First-principles data

According to HISS, an O vacancy with added 2 H near the interface of amorphous Al2O3 on amorphous InGa3Zn2O8 (0.3 Å into the amorphous InGa3Zn2O8 from interface 1) (remark: one site in one model; one charge is only metastable; the glass itself may hold the carrier; the same calculation in HSE06 missed its lab check) has an ε(+2/0) − E_VBM, a-InGa3Zn2O8 of 3.97 eV.